Computed values

Formula  Space group  System  Method  Remark  Result
PtPd5  P-6m2  on the lattice of PtAg5  DFT-r2SCAN  -  out-of-plane (c-axis) ρλ product 9.220 10⁻¹⁶ Ω m²
tetragonal WMoAgLaO8  I-4, No. 82  -  DFT-PBEsol  -  cell volume per atom 13.7 Å^3/atom
rhombohedral Ni3IrY2  R-3m, No. 166  -  optB88-vdW  -  density of states within about 0.2 eV of the Fermi energy 0.909 states/eV per atom
monoclinic Mg2BN2Br  C2/c, No. 15  4 GPa  DFT-PBEsol  -  calculated E_gap 3.39 eV
hexagonal AlCaAsO  P63mc, No. 186  -  DFT-PBEsol  -  calculated E_gap 2.03 eV
ZrMoS4  Cm  -  optB86b-vdW  -  density of states within about 0.2 eV of the Fermi energy 0.593 states/eV per atom
monoclinic TlNa2KCl4  P2/m, No. 10  -  TASK  -  electron effective mass 0.92 m₀
Te4Sb3AsI4  Cm  -  DFT (LDA)  -  harmonic mean of the directional hole effective masses 0.573 m₀
tetragonal Sn2Rh  I4/mcm, No. 140  (001) biaxial strain, ε = -1%  HISS  -  density of states within about 0.2 eV of the Fermi energy 0.274 states/eV per atom; elastic strain energy 3.274 meV/atom; mean in-plane stress (negative in compression) -2.720 GPa
tetragonal Ag3ZnCa6Ba2  I4mm, No. 107  -  DFT-PBEsol  -  K_0 24 GPa
tetragonal Pd5YGe  P4/mmm, No. 123  -  DFT-PBEsol  -  enthalpy of formation -0.75 eV per atom
orthorhombic ordered Ga0.75Al0.25P0.5Sb0.5  Cmm2, No. 35  [001] axis strained uniaxially by +3%  SevenNet-0 (machine-learned potential)  without LO-TO splitting  highest phonon wavenumber at q = 0 (without LO–TO splitting) 365 cm-1